Calculated properties

Q: What does r²SCAN+rVV10 give for the etch step (*Si)2(*SiH)Si(OCH3) + HF(g) → (*Si)2SiF(OCH3) + *SiH2 (HF breaking the Si-Si dimer bond) on H/Si(100)-(2×1) with H-Si-Si-H dimers (1.18 nm² slab model) (remark: its k-points omit Γ, so the gap may be too wide)?
A: The pre-reaction highest occupied energy level of the slab with respect to vacuum is -5.19 eV and the lowest unoccupied orbital energy of the initial slab on the absolute vacuum scale is -3.55 eV.

Task: estimate the r²SCAN+rVV10 result for a full inhibitor layer of hexamethyldisilazane (bound by SiMe3(NHSiMe3) + H* → SiC3H9* + SiC3H11N) on methylated amorphous SiO2 with 2.8 × 10¹⁴ Si-CH3/cm² and 1.4 × 10¹⁴ OH/cm² (SiOCH model) (surface cell area 1.45 nm², 0.7 molecules nm⁻²) (remark: another form might fill its gaps; one patch of a glass that a learned potential made; the slab may have a lower form).
Answer: slab E_HOMO (vacuum level = 0) -7.04 eV and slab CBM vs. vacuum -1.19 eV

Q: What does r²SCAN+rVV10 give for the etch step (*N)2SiF2 + FNO(g) → (*N)SiF3 + *N(NO) (FNO breaking the Si-N back bond; once the site has reacted with 1 HF) on F/NH-terminated a-Si3N4 (4.3 F/nm², 4.3 NH/nm²) (at the Si atom initially bonded to two F (1.58, 1.58 Å) and two N (1.72, 1.74 Å), 1.72 Å bond cleaved, 1.16 nm² surface cell) (remark: one patch of a glass that a learned potential made; one site of one small amorphous model; the surface is metastable, as it has a lower form)?
A: The pre-reaction highest occupied energy level of the slab with respect to vacuum is -6.28 eV and the lowest unoccupied orbital energy of the initial slab on the absolute vacuum scale is -2.10 eV.